Computed values

r²SCAN gives YIrIn4 (Pmma) a g(EF) of 0.31 per eV per atom.

r²SCAN gives Ta5NbMn4 (P4/mmm) a g(EF) of 0.39 per eV per atom.

r²SCAN gives Pt2Co (Cmcm, #63) a g(EF) of 0.71 per eV per atom.

r²SCAN predicts that Ni9V2Si (P4/mmm, #123) has a g(EF) of 0.82 per eV per atom.

r²SCAN predicts that SnGaZr4 (P4/mcc, #124) has a g(EF) of 0.79 per eV per atom.

r2SCAN+rVV10 predicts that GeTaTe6 (C2/m, #12) has a g(EF) of 0.41 per eV per atom.

r²SCAN gives Zr3Y2CaN6 (C2/m, #12) a g(EF) of 0.20 per eV per atom.

r²SCAN predicts that NiIr (Pmma) has a g(EF) of 1.20 per eV per atom.

r²SCAN gives Hf4MnRu3 (Pmmm) a g(EF) of 0.31 per eV per atom.

r²SCAN predicts that InNi5As (P4/mmm, #123) has a g(EF) of 0.18 per eV per atom.

r2SCAN+rVV10 predicts that Bi2Mg (C2/m, #12) has a g(EF) of 0.39 per eV per atom.

r²SCAN predicts that scandium digermanide (Cmcm, #63) has a g(EF) of 0.37 per eV per atom.